First-principles data

Q: What does PBE0-D3(BJ) give for gaseous GeI (remark: spin-orbit coupling is treated only roughly)?
A: The Ge-I bond length (central atom to ligand) is 2.525 Å, the IAO net atomic charge on the central germanium atom is 0.11 e and the central-atom Ge charge from Bader charge analysis is 0.40 e.

Q: What does ωB97X-D3(BJ) give for the exchange reaction GeCl4(g) + SiH2I2(g) → GeCl3I(g) + SiH2ClI(g)?
A: The length of the new germanium–iodine bond in the first reaction product is 2.45 Å, the MBO(Ge–I) for the new bond in the first product is 1.11, the Hirshfeld charge of Ge in the first product is 0.36 e, the length of the newly formed Si–Cl bond in the second product is 2.04 Å, the Mayer bond index for the Si-Cl bond formed in the second product is 1.18 and the Hirshfeld charge on Si in the second product is 0.30 e.